Simulation summary

crystal	space group	system	functional	maximum local spin moment [μ_B]
(0 0 1) EuTe surface	Fm-3m, no. 225	d_slab = 12.7 Å	DFT (PBEsol)	6.631
CdMnCl4	P2/m, no. 10	-	rev-vdW-DF2	4.436